First-principles data

Crystal  Symmetry  Case  Theory  Remark  Result
Si2CN4  Aea2  Al-for-C substitution  HSE06  the carriers may be the host's own; a charge may not be stable; the host's gap may be too narrow; not checked against measurements  charge-state transition level (-/3-) referenced to the VBM 4.52 eV; charge-state transition level (-/3-) under the CBM 1.26 eV
the gas-phase dissociation CoCp(vtms) → CoCp + SiMe3(vinyl)  -  vtms: vinyltrimethylsilane  r2SCAN-D4//ωB97X-D3(BJ)  not checked against measurements  bond cleavage energy at 0 K 2.35 eV
CuAu-ordered GaAlAs2  P-4m2  Mn on Al's site, an ordered alloy  DD-RSH-CAM  -  d_min(Mn–As), q = 0 2.53 Å; Mn displacement from the ideal lattice site, charge state 0 0.00 Å; d_min(Mn–As), q = -1 2.54 Å; Mn displacement from the ideal lattice site, charge state -1 0.01 Å
amorphous In-Zn oxide (In:Zn = 1:3)  -  Zn atom (neighbours O at 1.95, 1.97 and 1.97 Å; H at 1.70 Å; nearest metal Zn at 2.66 Å; 1.7 Å from the defect) at an O vacancy with one H 2.4 Å away (charge -1; as H on metal; the missing O was bonded to 1 In and 3 Zn; the metals nearest to the vacant site are In at 1.7 Å, Zn at 1.8 Å, Zn at 2.0 Å, Zn at 2.3 Å and In at 3.3 Å)  HSE06 on r2SCAN geometries  such values missed their lab check; a learned potential made the glass; it may ionize in a larger cell; metals trap two of the electrons, and in HSE06 such forms are almost never as stable as charge +1; the sign means little, as η is near 1  zinc-67 quadrupolar coupling C_Q -14.2 MHz; EFG asymmetry parameter η 0.81
monoclinic HfO2  -  defect pair of a Sc-for-Hf substitution and a C-for-O substitution, charge +2, spin 1/2, on the O site with 3 Hf at a mean 2.08 Å, about C1 symmetry, nucleus: O with 1 C at 1.37 Å, 1 Hf at 2.17 Å and 1 Sc at 2.24 Å, 1.37 Å from the atom with the most spin  HSE06  -  a_iso(¹⁷O) -14.4 MHz; A_dip(¹⁷O) (A∥ = A_iso + 2A_dip) -21.7 MHz; quadrupolar coupling constant χ of oxygen-17 -7.49 MHz; EFG asymmetry parameter η 0.56; net unpaired spin inside the atomic Voronoi polyhedron 0.123 electrons; spin-up minus spin-down s occupation in the atom's PAW sphere 0.002 electrons
Si3N4 (amorphous, with F and NH, rearranged)  -  one impact of a neutral 50 eV Ar atom, perpendicular impact, aimed 0.33 Å laterally from a H atom lying 1.0 Å beneath the top and 0.78 Å from a N atom 1.8 Å beneath the top, 0 K slab  r2SCAN molecular dynamics  the slab is thin for this impact; one trajectory, not a mean; a learned potential made the glass  kinetic energy of the retained atoms at the end of the 319 fs run 10.29 eV; increase in potential energy at the end of the 319 fs run 17.13 eV; total energy absorbed by the damping that represents the bulk at the final time of 319 fs 23.36 eV
amorphous In-Ga-Zn oxide (In:Ga:Zn = 5:1:3)  -  hydroxyl's O at interstitial H (charge +1)  HSE06 ΔSCF on r2SCAN geometries  a learned potential made the glass; some sites aren't minima in HSE06; some sites include a lasting rearrangement of the glass  1σ width of the O 1s core-level shift (CLS) distribution for 25 sites 0.38 eV
aqueous reaction of H3PO4 with Si(OH)3–NH2 (a molecular model of silicon nitride) to cleave the Si–N linkage  -  no added explicit water, 1 mol L⁻¹ etchant, associative reaction path  r2SCAN-D4/SMD//B3LYP-D4  this method missed its lab check; the change with temperature is unreliable; ωB97M-V's Si-N barriers are far below those from measured etch rates  log10 of the pseudo-first-order Eyring rate constant per bond in s⁻¹ at 80 °C and 1 mol/L etchant 9.6; log10 of the pseudo-first-order Eyring rate constant per bond in s⁻¹ at 160 °C and 1 mol/L etchant 10.6
the aqueous oxidation of the Si-Si bond of SiH(SiH3)F-SiH3 (a cluster model of silicon) by H2O2 with NH3  -  3 further explicit waters, etchant at 1 mol/L, its parts already together, multistep oxidation  B3LYP-D4/C-PCM  this method missed its lab check  free-energy increase ΔG at 25 °C between the two states identified by ωB97M-V as setting the barrier 33.7 kJ/mol
OsAl  Pm-3m  freestanding 0.43-nm-thick (111)-oriented thin film, 5 atomic planes, top and bottom surfaces terminated by aluminum  r²SCAN  magnetic here, unlike the bulk, perhaps spuriously; functionals differ widely on its moments  maximum magnetic moment per atomic site 0.52 μB; lowest site magnetic moment (largest moment taken as positive) -0.01 μB; net magnetic moment per 5-atom cell (sum of atomic moments) 1.02 μB
ZrN  Fm-3m  isolated [110] nanowire with a diameter of 1.07 nm, made, 24-atom Zr12N12 repeat unit  RPBE on rescaled r2SCAN geometries  this method missed its lab check on elements' work functions  workfunction ϕ 3.53 eV
Ga atom occupying an Ir site in amorphous Ir45Ta55  -  average over sites  r²SCAN  this method missed its lab check; a learned potential made the glass; only 2 sites gave a value; sites were chosen for an easy hop of the host's atom  ΔQ relative to Ir self-diffusion (ΔEm − Eb, vacancy mechanism, Eb > 0 for attraction) -0.15 eV
In-doped (10-13)[1-210] symmetric tilt GB in hcp Ru  -  energetically preferred site, 0.67 nm² of boundary area per solute atom  r²SCAN  -  distance from the In solute to the nearest Ru atom 2.78 Å; net atomic charge of the In solute (Bader) 0.57 e; indium solute atomic volume from Voronoi analysis 15.9 Å3
bare (10-10)-oriented wurtzite ZnO surface  -  etch step CF3I(g) → CF3 (on 1 O) + I (on 2 Zn) (CF3I breaking its C-I bond), lateral cell size: 1.34 nm²  transition-state theory on RPBE//r2SCAN+rVV10  not checked against measurements  base-10 logarithm of the reaction rate in s⁻¹ per unoccupied site, starting from the gaseous reactant at 1 Torr and 250 °C -14.4; base-10 logarithm of the reaction rate in s⁻¹ per unoccupied site, starting from the gaseous reactant at 1 Torr and 600 °C -7.9; log10 of the forward rate constant (s⁻¹) at 25 °C, starting from the adsorbed reactant -17.8; log10 of the forward rate constant (s⁻¹) at 250 °C, starting from the adsorbed reactant -4.8; log10 of the forward rate constant (s⁻¹) at 600 °C, starting from the adsorbed reactant 2.2
Ir on one top-plane Si site of the Si-terminated C49-TiSi2(021) surface  -  lattice constants in the order a < c < b  rev-vdW-DF2  this method missed its lab check on pure metals; the real surface would probably be partly covered by its own adatoms  substitution energy of Ir for Si relative to bulk Ir and bulk Si 0.85 eV; energy change on moving the impurity to this site from an equivalent site 5.4 Å below the surface -0.13 eV
Si dangling bond (backed by three Si) with added O near the interface of SiO2 on Si0.75Ge0.25(001) strained to Si  -  0.8 Å from interface 2 on the Si0.75Ge0.25 side  HISS  one site in one model; shallow levels aren't counted; a lower structure may be missing; the passivant also bonds to other atoms  charge state stable throughout the band gap of Si0.75Ge0.25 -1 e
amorphous phase of In-Ga-Zn-O with 1:1:2 cation stoichiometry  -  Ga atom (with a share of the trapped electrons; neighbours O at 1.82, 1.87 and 1.91 Å; nearest metal Ga at 2.54 Å; 1.75 Å from the defect) at an O vacancy (charge 0; the missing O was bonded to 2 Ga and 1 Zn; nearest metals Ga at 1.5 Å, Ga at 1.7 Å, Zn at 2.0 Å, Zn at 3.5 Å and Ga at 3.6 Å)  HSE06 on r2SCAN geometries  such values missed their lab check; a learned potential made the glass; the sign means little, as η is near 1  quadrupole interaction constant C_Q of the ⁷¹Ga nucleus -9.8 MHz; EFG asymmetry parameter η 0.91
ordered Hf0.5Zr0.5O2  Pc  defect pair of a W-for-Hf substitution and a Si-for-Hf substitution, chemically ordered alloy, most stable configuration at every charge state  r²SCAN  not checked against measurements  charge-state transition level (2+/+) referenced to the VBM 2.67 eV; dε(+2/+1)/dP, referenced to the VBM 11 meV/GPa; pressure coefficient of the depth of the (+2/+1) charge transition level below the conduction band edge 2 meV/GPa
amorphous gallium zinc oxide with an atomic Ga:Zn ratio of 2:1  -  Ga atom (with a share of the trapped electrons; neighbours O at 1.89, 1.91 and 1.92 Å; nearest metal Ga at 2.55 Å; 1.58 Å from the defect) at an O vacancy holding one H (charge -1; as H on metal; the missing O was bonded to 3 Ga; nearest metals Ga at 1.6 Å, Ga at 1.7 Å, Ga at 2.2 Å, Zn at 3.3 Å and Ga at 3.5 Å)  r²SCAN  such values missed their lab check; a learned potential made the glass; metals trap two of the electrons  quadrupole interaction constant C_Q of the ⁷¹Ga nucleus -20.7 MHz; EFG asymmetry parameter η 0.41
orthorhombic (Pca2_1) HfO2(111) ferroelectric capacitor with Ru(0001) electrodes at zero bias  -  6 cation planes thick, hcp Ru strained to fit the film, abrupt single-domain model, polarization counted from cubic fluorite, with 1 O removed for each outermost cation at its top interface, at the bottom electrode  TASK on r2SCAN+rVV10 geometries  the same calculation in r2SCAN+rVV10 missed its lab check; includes any change in the interface's bonding  change in the interfacial barrier EC − EF on ferroelectric switching (P away from minus toward the electrode) -0.35 eV
the aqueous equilibrium [Sn(C2O4)(OH)2(H2O)2] ⇌ [Sn(C2O4)(OH)3(H2O)]⁻ + H⁺  -  ligand, in any protonation state: oxalate  ωB97M-V/SMD//B3LYP-D4 with 12 explicit outer waters  this method missed its lab check; the method's mean absolute error on like measurements is 1.6 log units  −log₁₀ Ka (T = 25 °C) 0.8; ΔrG⦵(25 °C) 4.7 kJ/mol
amorphous phase of In-Ga-Zn-O with 2:1:1 cation stoichiometry  -  without defects  r2SCAN ΔSCF  such values missed their lab check; a learned potential made the glass  mean over 8 quenched samples of the change in the mean EB(O 1s) − EB(Ga 2p) relative to crystalline β-Ga2O3 -0.37 eV; mean O 1s minus Ga 2p BE difference, change relative to crystalline β-Ga2O3 (min over 8 quenched samples) -0.45 eV; change in the mean O 1s − Ga 2p binding-energy difference relative to crystalline β-Ga2O3, highest of 8 quenched samples -0.28 eV; 1-sigma scatter of the change in the average XPS binding energy difference O 1s − Ga 2p (8 quenched samples) 0.07 eV; change in mean BE difference (O 1s minus In 3d) relative to crystalline In2O3, 8-sample quench average 0.03 eV; lowest value over 8 quenched samples of the change in the mean O 1s less In 3d binding-energy difference relative to crystalline In2O3 -0.01 eV
amorphous gallium zinc oxide with an atomic Ga:Zn ratio of 1:2  -  O atom (bonded to 1 Ga and 3 Zn; 3.63 Å from the defect) at an O vacancy (charge +2; the missing O was bonded to 1 Ga and 3 Zn; nearest metals Ga at 2.1 Å, Zn at 2.4 Å, Zn at 2.4 Å, Zn at 2.6 Å and Zn at 3.3 Å)  LAK on r2SCAN geometries  such values missed their lab check; a learned potential made the glass; includes a lasting rearrangement of the glass  C_Q(¹⁷O) -2.70 MHz
amorphous InGaZnO4 (cooled at 3 K/ps)  -  Zn atom (bonded to 4 O; 2.52 Å from the defect) at an O vacancy with one H 2.2 Å away (charge -1; as H on metal; the missing O was bonded to 2 Ga and 1 Zn; the metals nearest to the vacant site are Ga at 1.6 Å, Ga at 1.6 Å, Zn at 2.1 Å, Ga at 3.2 Å and Zn at 3.4 Å)  r²SCAN  such values missed their lab check; a learned potential made the glass; metals trap two of the electrons, and in HSE06 such forms are almost never as stable as charge +1  zinc-67 quadrupolar coupling C_Q 35.5 MHz; EFG asymmetry parameter η 0.06
magnesium-doped ZnS, rocksalt phase, doping level 8.33% of cation sites  -  unstressed, disorder represented by a single Zn44Mg4S48 quasirandom cell  LDA  the same calculation in r2SCAN+rVV10 missed its lab check  relative energy with respect to the wurtzite phase 476.9 meV per formula unit
zinc-blende ZnS  F-43m  defect pair of a Na-for-Zn substitution and an Al-for-Zn substitution, charge 0, atom: Al with 4 S at 2.22 to 2.29 Å, part of the defect  PBEsol ΔSCF on r2SCAN geometries  such values missed their lab check, which had only other elements  ΔEB(Al 2p) relative to Al_Zn (q = +1) -0.44 eV
hydroxylated monoclinic ZrO2(001), with 7.5 bridging OH per nm², after replacing 7.5 OH per nm² by F  -  removal of one surface atom as ZrF4(g), 1.07 nm² cell  r2SCAN+rVV10  not checked against measurements; an upper bound  removal energy at the easiest site found, with any ligands taken from the surface 6.36 eV
amorphous SiO2 with one OH group to six Si (modelled as Si36O75H6)  -  reaction Si-O + H2S → Si-SH + H-O of one molecule with one Si-O bond, at one 1.61 Å bond picked as typical, with the attacked Si bonded to 4 O, and the leaving O to 2 Si at an angle of 150° to the bond  r2SCAN on r2SCAN+rVV10 geometries  not checked against measurements; the glass is a bond-switching model  relative energy ΔE of the reactant complex (free gas + empty glass = 0) -0.17 eV
diffusion of the pair of substitutional B and a vacancy on Si sites along the (114)[1-10] symmetric tilt grain boundary in C11b MoSi2  -  -  RPBE  not checked against measurements  migration barrier along [1-10] 1.33 eV; migration barrier along [22-1] 2.44 eV; minimum migration barrier over directions, relative to the bulk value 0.78 eV; migration barrier in the easiest direction minus the bulk's, plus the segregation energy -2.39 eV
α-Al2O3  R-3c  Au-for-Al substitution, charge -1, spin 1/2, about C1 symmetry, nucleus: Al with 6 O at 1.84 to 2.01 Å, 2.86 Å from the atom with the most spin  PBEsol on HSE06 geometries  the isotropic part lacks core polarization  isotropic ²⁷Al HFCC -5.90 MHz; b(²⁷Al) = (A∥ − A_iso)/2 0.48 MHz
amorphous indium gallium oxide with an atomic In:Ga ratio of 1:5  -  O atom (bonded to 3 Ga at 1.80 to 2.10 Å), defect-free quenched configuration #4  HSE06 on r2SCAN geometries  such values missed their lab check; a learned potential made the glass; the sign means little, as η is near 1  C_Q(¹⁷O) 4.99 MHz
transition state in the aqueous cleavage of the Si-Br bond of Si(SiH3)3-Br (a cluster model of silicon after a halogen's etch) by acid hydrolysis with H3O⁺  -  no further explicit waters, etchant at 1 mol/L, direct path with no adduct; at this point: Si-O forms, Si-Br breaks and H transfer  B3LYP-D4/C-PCM  -  distance between the central Si and the leaving Br 3.334 Å; abs(ν_imag) 208 1/cm; interatomic distance r(Si-O) for the developing bond 2.576 Å; angle between the forming bond and the leaving-group bond 57 degrees